Crystal	Symmetry	System	Theory	Remark	Computed band gap [eV]	experiment
Co$_5$Ga$_6$(001) surface	No. 71	18.0 Å film	HSE	-	0.00	-
RuSeTe	No. 198	-	r²SCAN	-	0.56	-
CaTiN$_2$(100) surface	No. 59	5.4 Å film	HSE	-	2.49	-
La$_2$NiGaSi$_2$(100) surface	No. 44	8.3 Å film	vdW-DF3-opt1	-	0.00	-
BeZnS$_2$(010) surface	No. 31	21.7 Å film	HSE	-	3.90	-
β-strontium hafnium sulfide(100) surface	-	10.6 Å film	HISS+SOC	-	2.93	-
La$_4$Pd$_2$Ag$_5$(001) surface	No. 10	8.9 Å film	HISS	-	0.00	-
Y$_3$Au$_2$Ga(110) surface	No. 123	5.0 Å film	HISS	-	0.00	-
ScSe$_2$	No. 2	2D sheet, 3 layers	HSE06+D3	-	2.16	-
MnCuGa	-	(11-20) film, about 8 Å thick	HSE	-	0.00	-
LaNi$_2$GeN(100) surface	No. 63	7.3 Å film	SG4	-	0.00	-
Zr$_5$RhZn$_4$	No. 123	-	HSE	-	0.00	-
β-CsBiS$_2$	-	-	HSE12s	-	2.35	band gap 1.43 eV (β, CsSbS2 type)
Fr2Zn2Te3	C2/m	(010) surface, 6.7 Å film	r2SCAN+D3(BJ)	doubtful: the cell's symmetry or starting geometry may have kept it from a lower structure	1.83	-
SrCa$_5$SeTe$_5$	No. 8	-	revPBE0	-	3.09	-
BeHfSi(11-20) surface	No. 194	5.5 Å film	HISS	-	0.00	-
Ti$_2$Au	No. 139	-	HSE	-	0.00	-
AgCuZn$_2$	No. 119	-	DFT-LDA	-	0.00	-
Nb$_2$W(001) surface	No. 139	19.4 Å film	HSE03	-	0.00	-
RbAu$_2$AsS$_4$(001) surface	No. 23	8.6 Å film	HISS	-	3.30	-
TaMn$_2$B$_4$(010) surface	No. 71	6.2 Å film	vdW-DF2	-	0.00	-
TlCuTiTe$_3$(010) surface	No. 11	7.8 Å film	HSEsol	-	1.29	-
InGaAl2P2Sb2	Cm	-	HSE06@PBE	-	0.62	-
AgZn$_2$AlSe$_4$(100) surface	No. 121	11.5 Å film	HSE	-	1.94	-